Simulation summary

According to hybrid DFT (HSE06), the complex formed by a P-for-C substitution and a Mg-for-Si substitution (PC–MgSi) in 4H-silicon carbide (4H polytype, charge +2, spin 3/2, on the quasi-cubic site of C and the quasi-cubic site of Si, about C3v symmetry, nucleus: C with 4 Si at 1.87 to 1.90 Å, 2.85 Å from the atom with the most spin, mean of 6 alike) has a principal ¹³C hyperfine value (smallest in size) of 1.68 MHz, a principal ¹³C hyperfine value (middle in size) of 1.84 MHz, a principal ¹³C hyperfine value (largest in size) of 8.84 MHz and a core-polarization part of the isotropic ¹³C hyperfine coupling of -2.59 MHz.
At the hybrid DFT (HSE06) level, a substitutional Ti impurity (TiC) in diamond (carbon) (charge +1, spin 1/2, about C1 symmetry, nucleus: C with 4 C at 1.53 to 1.55 Å, 3.63 Å from the atom with the most spin) shows a principal ¹³C hyperfine value (smallest in size) of 3.57 MHz, a principal ¹³C hyperfine value (middle in size) of 3.88 MHz, a principal ¹³C hyperfine value (largest in size) of 11.2 MHz and a core-polarization part of the isotropic ¹³C hyperfine coupling of -2.42 MHz.